Simulation summary

r2SCAN+D4 predicts that CsTi3Bi5 (P6/mmm) has a C33 of 23.4 GPa, a C44 of 11.0 GPa and a C66 of 24.4 GPa.